Crystal, Space group, measured, Theory, Result
lanthanum manganese iodide La3Mn2I, P-62m, -, PBE, density 5.74 g/cm³; energy above competing phases 524 meV/atom; cohesive energy 3.48 eV/atom; states at Fermi level 1.52 per eV per atom
barium lanthanum oxide Ba2La6O11, R-3m, -, HSE06, computed least direct gap 4.49 eV
Gd2O2IBr, P4mm, -, r²SCAN+rVV10, computed band gap 3.49 eV
Mn3Co3Ge2S, P-62m, -, PBE, formation energy -0.20 eV per atom
potassium strontium osmium oxide KSrOsO4, P4/nmm, -, r2SCAN, formation energy -1.96 eV per atom
strontium rhodium silicide SrRh2Si2, I4/mmm, -, r2SCAN, bulk modulus 92 GPa
Al2Se3, P1, "Al2Se3 (defect wurtzite, P63mc): band gap = 3.1 eV (300 K); Al2Se3 (α): density = 3.91 g/cm³", HSEsol, computed least direct gap 3.01 eV; density 3.94 g/cm³
cesium vanadium oxide CsVO3, Pbcm, "optical gap = 3.4 eV (absorption edge, approximate)", HSE06, computed band gap 4.71 eV
cobalt iron sulfide Co4Fe3S8, P222, -, r2SCAN, magnetic moment 0.13 μB per atom
aluminum niobium oxide AlNbO4, Pnnm, -, r²SCAN+rVV10, volume 11.3 Å³ per atom
cesium iron oxide Cs4FeO4, P42/n, -, PBE, formation energy -1.32 eV per atom
chromium fluoride CrF3, Imma, -, HSE06, volume 12.9 Å³ per atom
magnesium rhenium oxide MgReO3, R-3, -, r2SCAN, largest atomic moment 1.00 μB; magnetisation 0.00 T; lead of parallel spins over the best other order -53 meV per magnetic atom
calcium manganese molybdenum oxide Ca2MnMoO6, P-1, -, r²SCAN+U, volume 11.8 Å³ per atom
Mn2(SO4)3, C2, -, r²SCAN+U, volume 12.1 Å³ per atom
calcite-type VBO3, -, -, "r²SCAN+U fit to orders, mean field", mean-field Curie temperature by the fit to orders 79 K